Calculated properties

Within r²SCAN, the neutral point defect Ga_{As} in chalcopyrite GaAlAs2 (40-atom cell) is found to have a total spin moment per cell of 2 μ_B and a largest local magnetic moment (spin contribution) of 0.273 μ_B.

Within GGA-PBEsol, the point defect Si_{As} (next to 3 Hf and 3 Mn) in MnHfAs2 [P-3m1] (1 in 16) (remark: doubtful) is found to have a total spin moment per cell of 24.47 μ_B.

The point defect Al_{Mo} (site 2 of 2) in WMoS4 [R3m] (16.7% Al) was studied in DFT-LDA (remark: doubtful), where its total spin moment per cell equals 0.001 μ_B and its largest local magnetic moment (spin contribution) equals 0.000 μ_B.

Within vdW-DF2, the point defect Zn_{Ga} in Ba2InGaO5 [Ima2] (1 in 4) (remark: doubtful: the moment doesn't fit the electron count, so bands are partly filled on this k-mesh) is found to have a total spin moment per cell of 0.776 μ_B and a largest local magnetic moment (spin contribution) of 0.115 μ_B.

The point defect Ge_{Al} in SrAl2As2 [R-3m] (1 in 14) was studied in BEEF-vdW, where its total spin moment per cell equals 0.997 μ_B and its largest local magnetic moment (spin contribution) equals 0.111 μ_B.

Within MS0, the point defect I_{Se} in kesterite Cu2ZnSnSe4 (1 in 20) (remark: doubtful) is found to have a total spin moment per cell of 0.250 μ_B and a largest local magnetic moment (spin contribution) of 0.044 μ_B.

Within GGA-PBEsol, the point defect Cu_{W} in ReO3-type WO3 (6.25% Cu) (remark: doubtful) is found to have a total spin moment per cell of 4.998 μ_B.

The point defect Re_{Ta} in M-type GdTaO4 [C2/c] (25% Re) was studied in r²SCAN, where its total spin moment per cell equals 30 μ_B and its largest local magnetic moment (spin contribution) equals 6.945 μ_B.